DFT results

rhombohedral Hf4N3(11-20) in No. 160, 6.4 Å film / DFT (r2SCAN) (remark: doubtful: it includes the strain energy of another functional's geometry) / surface energy per unit area: 2.56 J/m^2
SrAl2Si2 in P-3m1, (11-20) surface, 12.5 Å film / WC (remark: doubtful: it includes the strain energy of another functional's geometry) / surface energy per unit area: 0.88 J/m^2